Ca3ZnN2O [P4/mmm] by PET-OMAD-S (machine-learned potential) (remark: without LO-TO splitting) => highest Γ-point phonon frequency 688 cm⁻¹
PdRuF6 [R-3, #148], +1% (0001) biaxial strain by DFT (r2SCAN) (remark: without LO-TO splitting) => highest Γ-point phonon frequency 579 cm⁻¹
MgCa3O4 [P-43m, #215] by DFT-PBEsol (remark: without LO-TO splitting) => highest Γ-point phonon frequency 467 cm⁻¹
BaIrRhO6 [P312, #149], [0001] axis strained by +1%, remaining dimensions unchanged by DFT-PBEsol (remark: without LO-TO splitting) => highest Γ-point phonon frequency 676 cm⁻¹
In2Al3N4Sb [R3m, #160] by SevenNet-l3i5 (machine-learned potential) (remark: doubtful: it relaxed to a cell whose proportions differ from the given one's by over 8%; without LO-TO splitting) => highest Γ-point phonon frequency 679 cm⁻¹
SrC2N2Se2 [C2/c, #15], in the unit cell of CaC2N2Se2 by DFT-PBEsol (remark: without LO-TO splitting) => highest Γ-point phonon frequency 2048 cm⁻¹
NaMg2GaO4 [I-42m, #121] by DFT-PBEsol (remark: without LO-TO splitting) => highest Γ-point phonon frequency 627 cm⁻¹
MgIr3 [Imm2, #44], under 3 GPa pressure by DFT (r2SCAN) (remark: without LO-TO splitting) => highest Γ-point phonon frequency 348 cm⁻¹